DFT results

wurtzite ZnSe (P63mc)
functional: DFT (PBEsol)
energy relative to the zinc blende structure: 2.58 meV/atom

WZ aluminum arsenide
functional: LAK
energy relative to the zinc blende structure: 9.86 meV/atom

manganese mononitride (MnN) (P6₃mc, hexagonal)
functional: DFT (PBEsol)
remark: doubtful
energy relative to the zinc blende structure: 96.45 meV/atom

rock-salt CdS (Fm-3m), started as rocksalt
functional: MACE-MPA-0 (machine-learned potential)
remark: doubtful: it includes the strain energy of another functional's geometry
energy relative to the zinc blende structure: 133.1 meV/atom

gallium nitride (GaN) (P6₃/mmc, hexagonal)
functional: GFN1-xTB (tight binding)
energy relative to the zinc blende structure: 441.1 meV/atom

BeS (P63/mmc)
functional: DFT (r2SCAN)
energy relative to the zinc blende structure: 572.5 meV/atom

wurtzite gallium arsenide (P6₃mc, hexagonal)
functional: WC
remark: doubtful: it includes the strain energy of another functional's geometry
energy relative to the zinc blende structure: 11.19 meV/atom

B1 aluminum nitride
functional: DFT (PBE)
energy relative to the zinc blende structure: 140.3 meV/atom

indium phosphide (InP) (R3̄m, rhombohedral)
functional: DFT (r2SCAN)
energy relative to the zinc blende structure: 127.9 meV/atom

SiC (P63/mmc)
functional: DFT (PBE)
remark: doubtful: it includes the strain energy of another functional's geometry
energy relative to the zinc blende structure: 820.0 meV/atom

rock-salt gallium phosphide (Fm3̄m, cubic)
functional: MACE-MPA-0 (machine-learned potential)
energy relative to the zinc blende structure: 355.0 meV/atom

zinc telluride (ZnTe) (P6₄22, hexagonal)
functional: PET-MAD-S 1.6 (machine-learned potential)
energy relative to the zinc blende structure: 164.3 meV/atom

indium nitride (InN) (P6̄m2, hexagonal)
functional: DFT (PBE)
energy relative to the zinc blende structure: 563.5 meV/atom

wurtzite aluminum antimonide
functional: DFT (LDA)
energy relative to the zinc blende structure: 3.38 meV/atom

zinc sulfide (ZnS) (P6₃/mmc, hexagonal)
functional: DFT (PBE)
energy relative to the zinc blende structure: 338.4 meV/atom

beta-tin-type InSb (I-4m2)
functional: DFT (PBE)
remark: doubtful
energy relative to the zinc blende structure: 122.3 meV/atom

rock-salt ZnO (Fm-3m)
functional: DFT (LDA)
energy relative to the zinc blende structure: 113.3 meV/atom

BP (Fm-3m)
functional: DFT (LDA)
remark: doubtful: it includes the strain energy of another functional's geometry
energy relative to the zinc blende structure: 987.7 meV/atom

NaCl-type cadmium selenide
functional: DFT (PBE)
remark: doubtful: it includes the strain energy of another functional's geometry
energy relative to the zinc blende structure: 144.8 meV/atom

anti-litharge copper(I) iodide
functional: PBE+D3(BJ)
energy relative to the zinc blende structure: 0.14 meV/atom

B1 beryllium selenide
functional: GFN1-xTB (tight binding)
energy relative to the zinc blende structure: 755.0 meV/atom

wurtzite boron arsenide
functional: GFN1-xTB (tight binding)
energy relative to the zinc blende structure: 16.82 meV/atom

NiAs-type BeTe (P63/mmc)
functional: GFN1-xTB (tight binding)
energy relative to the zinc blende structure: 828.4 meV/atom

gallium antimonide (GaSb) (Immm, orthorhombic)
functional: WC
remark: doubtful: it includes the strain energy of another functional's geometry
energy relative to the zinc blende structure: 131.6 meV/atom